When Pt3Fe4 (No. 146) is calculated with DFT-PBEsol, the average volume per atom is 13 Å³ per atom.
We ran PET-OMAD-S (machine-learned potential) on Sr4MgZn3 (No. 65) and found that its ΔE relative to the P4/mmm configuration is -10.11 meV atom⁻¹.
We ran WC on NbW2Ge2Si4 (Fmm2) (remark: doubtful: it includes the strain energy of another functional's geometry) and found that its E_f is -0.3 eV per atom.
When CoPd4 (No. 139) (all spins aligned parallel) is calculated with DFT-r2SCAN, the electronic density of states near the Fermi level (within about 0.4 eV) is 1.093 states/eV per atom, the spin polarisation of the electronic states near the Fermi level is -40.10 % and the largest local spin magnetic moment μ_spin is 2.223 μB.
When C24H18N6 (No. 2) (under 0.5 GPa) is calculated with PET-OMAD-S+D3(BJ) (machine-learned potential) (remark: without LO-TO splitting), the top zone-centre optical mode is 3108 cm⁻¹.
We ran DFT-PBEsol on In4BNP4 (No. 160) (uniaxially strained by -3.6% along [0001]) and found that its calculated bandgap is 0.0 eV.
When α-quartz SiO2 (P3121) is calculated with rSCAN (remark: doubtful: it includes the strain energy of another functional's geometry), the ΔE (vs. P6222 phase) is -14.52 meV atom⁻¹.
We ran PET-MAD-S 1.6 (machine-learned potential) on In2Ga2Al3As7 (No. 160) and found that its bulk elastic modulus is 62 GPa.
We ran PBEsol+DMFT on Ti2Ir5Mn (No. 38) and found that its largest long-lived d-shell local moment in the paramagnetic state is 3.101 μB and its largest unscreened (instantaneous) d-shell local moment is 3.368 μB.
When Co2VSi2 (No. 139) (at the lattice parameters of Co2ZrSi2) is calculated with LAK, the electronic density of states near the Fermi level (within about 0.2 eV) is 0.426 states/eV per atom, the spin polarisation of the electronic states near the Fermi level is -47.69 % and the largest local spin magnetic moment μ_spin is 1.829 μB.
We ran DFT-r2SCAN on AcLaTl2Te3Se (C2/m) and found that its average volume per atom is 38 Å³ per atom.
We ran PET-OMAD-S (machine-learned potential) on Sc3Zr2N4 (R-3m) and found that its lowest zone-center optical phonon frequency (negative if imaginary) is 86.21 cm⁻¹.
We ran DFT (LDA) on titanite-type CaGe2O5 (C2/c) (at 16 GPa) and found that its m_e* is 0.37 m_e.
We ran DFT-r2SCAN on MgLa2Zn3Al4 (P-4m2) and found that its average volume per atom is 21 Å³ per atom.
We ran PET-OMat-S (machine-learned potential) on Zr15Ru (No. 221) and found that its Hill shear modulus is 21.54 GPa, its E_VRH is 59.53 GPa, its elastic stiffness c11 is 105.9 GPa, its elastic stiffness c12 is 72.85 GPa, its elastic stiffness c44 is 25.73 GPa and its Hill-averaged Poisson ratio is 0.382.
When Ni3Au2AgPb2 (No. 38) is calculated with PET-OMat-S (machine-learned potential), the Hill shear modulus is 11.50 GPa, the E_VRH is 32.54 GPa, the Hill-averaged Poisson ratio is 0.415, the polycrystalline longitudinal elastic wave velocity v_l is 2.561 km s⁻¹, the transverse acoustic velocity v_T in polycrystalline form is 0.976 km s⁻¹ and the Debye temperature from elastic wave velocities is 124.0 K.
When Sc6Ru3Pt2 (Immm) is calculated with PBEsol+DMFT, the calculated bandgap is 0.0 eV.
When AlB6Sb7 (No. 146) is calculated with DFT-r2SCAN, the m_e* is 0.31 m_e.
When TiZr7 (No. 71) is calculated with DFT-r2SCAN, the E_f is 0.1 eV per atom.
When BaMg2LaFe (P4/mmm) (-1% biaxial strain in the (001) plane) is calculated with DFT-HSE06, the electronic density of states near the Fermi level (within about 0.2 eV) is 0.489 states/eV per atom.
We ran DFT-r2SCAN on Ba3Sr3Zn2CdIn3 (Imm2) and found that its crystallographic density D_x is 5.018 g/cc, its average nearest-neighbor distance ⟨d_NN⟩ is 3.540 Å, its a-axis length is 5.819 Å, its lattice parameter b is 17.42 Å, its unit cell dimension c is 8.244 Å and its average distance from the In site to its 8 nearest neighbors is 3.563 Å.
When ScSbSTe2 (No. 44) is calculated with DFT-PBEsol, the calculated bandgap is 0.0 eV.
We ran SevenNet-l3i5 (machine-learned potential) on RuCo4Cu4 (No. 139) (remark: without LO-TO splitting) and found that its top zone-centre optical mode is 321 cm⁻¹.
When Ti2CdI4 (No. 12) (ε_biax = +1.6% in the (001) plane, all other strains zero) is calculated with SOGGA, the calculated bandgap is 0.0 eV.
We ran sX-LDA on Sc3CuO (No. 127) and found that its calculated bandgap is 0.0 eV.
When PbV2O6 (No. 162) (at the lattice parameters of CaV2O6) is calculated with DFT-r2SCAN, the average nearest-neighbor distance ⟨d_NN⟩ is 1.918 Å and the average distance from the Pb site to its 6 nearest neighbors is 2.423 Å.
We ran rVV10 on Hf5SSe9 (No. 156) and found that its m_e* is 0.48 m_e.
When CuMnO2 (No. 2) (ε_biax = -2% in the (001) plane) is calculated with DFT-r2SCAN, the longest center-to-vertex distance in the Mn coordination polyhedron is 1.925 Å and the out-of-plane strain ε_⊥ for the (001) orientation is 1.058 %.
We ran r2SCAN+rVV10 on Mg3CdSn2S6 (No. 99) and found that its E_f is -0.8 eV per atom.
When TaMoIr2Co4 (No. 65) is calculated with DFT-PBEsol, the electronic density of states near the Fermi level (within about 0.2 eV) is 0.798 states/eV per atom, the spin polarisation of the electronic states near the Fermi level is 10.41 % and the largest local spin magnetic moment μ_spin is 0.175 μB.
When CaFeSb2 (No. 129) (under 3 GPa) is calculated with optB86b-vdW+SOC, the electronic density of states near the Fermi level (within about 0.2 eV) is 0.672 states/eV per atom, the largest local spin magnetic moment μ_spin is 1.354 μB and the maximum magnitude of the site-projected orbital moment is 0.079 μB.
We ran DFT-PBEsol on FeIr6Cu (No. 123) and found that its calculated bandgap is 0.0 eV.